Simulation summary

- Na–Br pair (neutral atoms, isolated), lowest-lying state found, unrestricted orbitals: scalar-relativistic MP2 (remark: unlike r2SCAN's) number of excess majority-spin electrons at a distance of 0.3 Å 0.00
- bare bixbyite-type Y2O3(111), top Y atom (originally bonded to 5 O) carrying 3 Cl and 1 py (the surface has 3 H on its O atoms; py = pyridine), 1.94 nm² surface cell: r2SCAN+rVV10 (remark: a state may be metastable) q_Bader(Y) 2.17 e, Σq_Bader over the ligands -2.39 e, Y atom outward displacement 0.84 angstrom, shortest Y-surface bond distance, d_min 2.07 angstrom, residual coordination number of the Y atom to the surface 3
- palladium silicide (space group P-62m, hexagonal), isolated [2-1-10] wire in vacuum, 0.58 nm in diameter,, 12-atom Pd8Si4 repeat unit: DFT (r2SCAN) (remark: not checked against measurements; partly reconstructed from the ideal cut) formation energy per atom relative to the parent bulk crystal at 0 K 1.043 eV/atom, surface excess energy based on nominal area at 0 K 1.70 J/m2
- clean Mo(110), ordered monolayer of the thiol C4H10S (R-SH → RS* + ½ H2, R = butyl): BEEF-vdW on rev-vdW-DF2 geometries (remark: not checked against measurements; a small difference, which magnifies errors) incremental reaction energy per added molecule (3.58 → 4.09 nm⁻², negative if exothermic) -2.3 eV, incremental reaction energy per added molecule (4.09 → 4.77 nm⁻², negative if exothermic) -1.9 eV
- amorphous InGaZnO4 with a low mass density of 5.53 g cm⁻³, O atom (bonded to 1 Ga and 2 Zn; 3.39 Å from the defect) at an O vacancy (charge 0; the missing O was bonded to 2 In and 1 Ga; nearest metals Ga at 1.8 Å, In at 1.8 Å, In at 2.7 Å, Ga at 2.9 Å and Zn at 3.3 Å): DFT (r2SCAN) (remark: not checked against measurements; a learned potential made the glass; with the core hole its sign may differ) O 1s binding energy shift in the initial-state approximation, relative to the O mean in the pristine film -0.37 eV, initial-state chemical shift of the O 1s XPS binding energy from the same atom's defect-free value -0.25 eV
- α-quartz SiO2(0001) with a geminal silanol density of 9.7 nm⁻², Zr atom (in C8H25N4Zr; bonded to 4 N, and to O of the surface) of reacted Zr(NMe2)4 (turned into C8H25N4Zr (with H from the slab, on O)), surface coverage 0.70 nm⁻²: HSE06 ΔSCF on r2SCAN+rVV10 geometries (remark: not checked against measurements; other products may be lower; less sure for a transition metal in a compound) core-level Zr 3d5/2 binding-energy shift (relative to Zr bonded to 4 N in gaseous Zr(NMe2)4) 0.39 eV
- perovskite modification of SrHfO3, single-domain Pnma film, (001) epitaxy, isotropic in-plane strain 0%, pseudocubic b ≥ a, lattice vectors held fixed, 0 K: DFT (LDA) (remark: not checked against measurements) lowest eigenvalue of ε(0) 26.0, second-largest principal static dielectric constant 28.3, largest principal zero-frequency dielectric constant 30.1
- a free-standing (-111) film of 5 cation layers cut from monoclinic (P21/c) HfO2, with 1 HF taken up on each face per 44 Å² cell: r2SCAN+rVV10 (remark: not checked against measurements; sensitive to the arrangement of H) relative change in interlayer spacing from the bulk value for cation layers 1 and 2 (layer 1 at the face with the higher vacuum level) 0.2 %, relative change in interlayer spacing from the bulk value for cation layers 2 and 3 (layer 1 at the face with the higher vacuum level) 0.4 %, relative change in interlayer spacing from the bulk value for cation layers 3 and 4 (layer 1 at the face with the higher vacuum level) 0.2 %, relative change in interlayer spacing from the bulk value for cation layers 4 and 5 (layer 1 at the face with the higher vacuum level) -0.5 %
- c-indium(III) oxide, Ti–vacancy complex (Ti_In–v_In), charge -1, spin 1/2, on the In site with 6 O at a mean 2.18 Å and the In site with 6 O at a mean 2.19 Å, about C1 symmetry, nucleus: In with 6 O at 2.10 to 2.27 Å, 2.27 Å from the atom with the most spin: hybrid DFT (HSE06) (remark: this charge is never the stable one; the isotropic part lacks core polarization) indium-115 isotropic HFC constant -120 MHz, axial hyperfine parameter b for indium-115 (with A∥ = a + 2b) -1.28 MHz
- hydroxylated (0001) surface of wurtzite ZnO with 5.6 bridging OH groups per nm², F atom (in C2F3O2; bonded to C; one of 3 alike) of the adsorbed product of the step OH* + CF3COOH → O2CCF3* + H2O, surface coverage 0.92 nm⁻²: r2SCAN ΔSCF on r2SCAN+rVV10 geometries (remark: its lab check passed, but had no case like this; the slab has an unscreened polarization field; the slab's own field lowers the top's lines by roughly 0.2 eV against the substrate's; the product may have lower forms) F 1s core-electron binding energy (CEBE) from the adsorbate-free substrate's vacuum level on a scale anchored to one measured line 692.05 eV
- an isolated pair of neutral He and Ga atoms, lowest electronic state found, relative to the separate atoms: scalar-relativistic Hartree-Fock (remark: not checked against measurements) energy relative to the separated atoms at R = 0.7 Å 53.60 eV, energy relative to the separated atoms at R = 0.8 Å 33.41 eV, energy relative to the separated atoms at R = 0.9 Å 21.07 eV, energy relative to the separated atoms at R = 1 Å 13.56 eV, energy relative to the separated atoms at R = 1.1 Å 8.961 eV, energy relative to the separated atoms at R = 1.2 Å 6.094 eV
- gas-phase electron-impact dissociative ionization Ti(OH)4 + e⁻ → OH⁺ + Ti(OH)3 + 2e⁻: r2SCAN-D4//ωB97X-D3(BJ) (remark: not checked against measurements) minimum energy thermochemically required for the reaction at 0 K 17.66 eV
- m-zirconium dioxide, W-on-Zr substitution (W_Zr), overall spin moment 2 μB when the defect charge is 0, 3 μB when it is -1: DFT (r2SCAN) (remark: such values missed their lab check) structural relaxation energy of the q = 0 state from the atomic positions of the q = -1 state 1.21 eV, Huang–Rhys factor for lattice relaxation after the charge-state change -1 → 0, evaluated in charge state 0 33, effective phonon energy ħΩ in charge state 0, along the 0/-1 configuration coordinate 32 meV, effective phonon energy ħΩ in charge state -1, along the 0/-1 configuration coordinate 23 meV
- the gas-phase reaction S(OiPr)2 → S(OH)(OiPr) + propene: ωB97M(2)//PBE0-D3(BJ) (remark: not checked against measurements) one-step enthalpy of the transition state relative to the reactants at 298 K 236.0 kJ mol⁻¹
- ScPdZn (space group Cmcm), r2SCAN structure, axes a < c < b: LAK + Boltzmann transport with a constant mean free path (remark: not checked against measurements) three-axis-averaged transverse orbital Δρ/ρ(0) at Bℓ = 100 T nm (ℓ the mean free path) 2.3 %, three-axis-averaged transverse orbital Δρ/ρ(0) at Bℓ = 1000 T nm (ℓ the mean free path) 42 %, longitudinal orbital magnetoresistance Δρ/ρ at Bℓ = 100 T nm, averaged over three axes 1.1 %, longitudinal orbital magnetoresistance Δρ/ρ at Bℓ = 1000 T nm, averaged over three axes 20 %
- rutile (titania), Ga-on-Ti substitution (Ga_Ti), charge 0, spin 1/2, about C1 symmetry, nucleus: O with 3 Ti at 1.92 to 2.04 Å, 2.74 Å from the atom with the most spin, mean of 2 alike: PBEsol on HSE06 geometries isotropic hyperfine parameter a for ¹⁷O -2.36 MHz, axial component of the ¹⁷O hyperfine tensor, (A∥ − A_iso)/2 -5.49 MHz, ¹⁷O quadrupole coupling constant 1.13 MHz, Voronoi spin population of the atom 0.034 electrons